HSE06 gives Al2LiAgO4 (P-6m2) a computed Eg of 3.43 eV. HSE06 gives MgPd5Cd2 (No. 139) a density of states N(E) averaged over approximately EF ± 0.2 eV of 0.176 states/eV per atom, an arithmetic mean of the Voigt and Reuss shear moduli of 41.36 GPa, an E_Hill of 111.8 GPa, a c11 of 192.2 GPa, a c12 of 61.91 GPa and a c13 of 119.6 GPa. MACE-MPA-0 (machine-learned potential) gives CrCu7 (No. 225) a vL (polycrystal) of 4.717 km/s, a shear sound speed (polycrystalline) of 2.300 km/s and an elastic-constant Debye temperature TD of 331.8 K. LDA predicts that Sr2SnBr8 (No. 12) (remark: doubtful: it includes the strain energy of another functional's geometry) has a ΔEf of -1.69 eV per atom.